{"formula": "m-hafnium oxide", "case": "Mo_Hf defect, μ_tot(q = +2) = 0 μB, μ_tot(q = +1) = 1 μB", "xc": "HISS", "remark": "such barriers missed their lab check, and real ones can be far lower", "ΔEb for electron capture, q = +2 (classical, from potential energy curves along the configuration coordinate) [eV]": 2.49}
{"formula": "4H-SiC(0001) with single-bilayer steps and hydrogen passivation everywhere but the reaction site", "case": "reaction C3H8(g) → CH(CH3)2* + H* (dissociative adsorption; CH(CH3)2 goes to the Si atom and H to the C atom) at an atom of a step's edge and a top atom bonded to it (bare C and bare Si), 2.62 nm² slab cell", "xc": "RPBE//r2SCAN+rVV10", "remark": "r2SCAN+rVV10 missed its lab check on barriers", "Ea from the adsorbed state [eV]": 1.43, "transition-state energy relative to the separated reactants [eV]": 1.60, "ΔE‡_rev [eV]": 3.34, "overall barrier height, largest energy difference between any state and a later, higher one [eV]": 1.60}
{"formula": "2×1-reconstructed Si(001), otherwise H-terminated", "case": "reaction NH3(g) → NH2* + H* (dissociative adsorption) at the two atoms of one dimer (bare Si and bare Si), 2.36 nm² slab cell", "xc": "transition-state theory on r2SCAN+rVV10", "remark": "this method missed its lab check on barriers", "log10 of the rate coefficient in s⁻¹ for crossing the barrier out of the adsorbed state at 400 °C": 8.1, "log10 of the rate coefficient in s⁻¹ for crossing the barrier out of the adsorbed state at 600 °C": 9.2, "log10 of the rate coefficient in s⁻¹ for crossing the barrier out of the adsorbed state at 800 °C": 9.9, "log10 of the rate coefficient in s⁻¹ for crossing the barrier out of the adsorbed state at 1000 °C": 10.4}
{"formula": "clean Si(001)-(2×1) surface", "case": "reaction PH3(g) → PH2* + H* (dissociative adsorption; PH2 goes to the Si atom and H to the Ge atom) at the two atoms of one dimer (bare Si and bare Ge), 2.36 nm² slab cell", "xc": "transition-state theory on r2SCAN+rVV10", "remark": "this method missed its lab check on barriers", "log10 of the rate coefficient in s⁻¹ for crossing the barrier out of the adsorbed state at 1000 °C": 9.5}
{"formula": "dissociative electron attachment to gas-phase RuF2Cl yielding RuFCl⁻ + F", "xc": "CCSD(T)//ωB97X-D3(BJ)", "remark": "not checked against measurements", "Eth (thermochemical, 0 K) [eV]": 1.00}
{"formula": "carbon (C)", "sg": "Fd-3m, #227", "case": "Pd_C defect", "xc": "HSE06", "most positive stable charge state [e]": 2}
{"formula": "bare Pt(111)", "case": "one impact of a neutral 14.3 eV Xe atom, incident at 45° from the normal, on a line that passes 1.72 Å from Pt at the top and 1.99 Å from Pt at the top, slab at 0 K", "xc": "r2SCAN molecular dynamics", "remark": "not checked against measurements; one trajectory, not a mean", "final number of broken substrate bonds": 0.00}
{"formula": "isolated Ru adatom at the B-type step (triangular microfacet) on Rh(111)", "xc": "transition-state theory on RPBE with PBEsol's prefactor", "remark": "the same calculation in r2SCAN+rVV10 missed its lab check on barriers; the adatom is metastable, as it's lower once it enters or rearranges the surface; functionals disagree on its spin", "terrace site-to-site jump frequency per path at 25 °C [s⁻¹]": 1.1e+09, "terrace site-to-site jump frequency per path at 100 °C [s⁻¹]": 5.3e+09, "terrace site-to-site jump frequency per path at 250 °C [s⁻¹]": 3.1e+10, "terrace site-to-site jump frequency per path at 400 °C [s⁻¹]": 8.4e+10}